{"compound": "Si(111) with a single hydrogen atom chemisorbed on each first-layer silicon atom", "system": "etch step (*Si)3Si• + CH2F2(g) → (*Si)3SiF + CH2F(g) (the dangling bond taking F from CH2F2), lateral cell size: 1.15 nm²", "method": "HSE06-D3(BJ)//r²SCAN+rVV10", "remark": "this method missed its lab check on barriers; semilocal DFT tends to lower or remove radicals' barriers", "reaction barrier measured from the adsorbed initial state [eV]": 1.24, "energy of the transition state with respect to the infinitely separated reactants [eV]": 1.07, "reverse barrier from the adsorbed products [eV]": 1.69, "overall reaction barrier, taken as the greatest climb from any state to a later one on the energy profile including desorption [eV]": 1.24}
{"compound": "SiOCH model surface of methylated a-SiO2 (2.8 Si-CH3/nm², 1.4 OH/nm²)", "system": "reaction O-H* + CoCp(CO)2 → O-Co(CO)2* + CpH (CoCp(CO)2 = dicarbonyl(cyclopentadienyl)cobalt), 1.45 nm² periodic slab model", "method": "rev-vdW-DF2//r²SCAN+rVV10", "remark": "r2SCAN+rVV10 missed its lab check on barriers; one patch of a glass that a learned potential made; the slab may have a lower form", "energy barrier with respect to the adsorbed state [eV]": 1.75, "energy of the transition state with respect to the separated reactants [eV]": 1.12}